AlAg<sub>5</sub> (Cm) / r2SCAN / bulk resistivity times mean free path along the axis where the product is largest 13.6 ×10⁻¹⁶ Ω m²
Pd8In2Bi (C2/m) / r2SCAN / bulk resistivity times mean free path along the axis where the product is largest 14.4 ×10⁻¹⁶ Ω m²
YSc2Se3 (Immm) / r2SCAN / bulk resistivity times mean free path along the axis where the product is largest 20.3 ×10⁻¹⁶ Ω m²
In<sub>3</sub>Zr<sub>4</sub>Sc<sub>2</sub>C<sub>3</sub> (C2/c) / r2SCAN / bulk resistivity times mean free path along the axis where the product is largest 84.5 ×10⁻¹⁶ Ω m²